Simulation summary

wurtzite AlN, Zn dopant on an Al site, charge 0, spin 1/2, about C3v symmetry, nucleus: Al with 4 N at 1.87 to 1.90 Å, 1.9 Å from the atom with the most spin, mean of 3 alike / r²SCAN on HSE06 geometries / aluminum-27 nuclear quadrupole coupling eQV_zz/h 4.49 MHz / local spin population from Voronoi analysis -0.003 electrons